Task: estimate the r²SCAN result for an O atom (bonded to 2 Ga and 2 Zn; 3.95 Å from the defect) at interstitial H (charge -1; as H on metal; nearest metals Zn at 1.7 Å, Ga at 1.8 Å, Ga at 3.0 Å, Zn at 3.3 Å and Ga at 3.3 Å) in amorphous InGaZnO₄ generated with a cooling rate of 3 K/ps (remark: such values missed their lab check; a learned potential made the glass; usually not the lowest form at this charge; includes a lasting rearrangement of the glass).
Answer: quadrupole coupling C_Q of ¹⁷O 4.48 MHz and field-gradient asymmetry η 0.48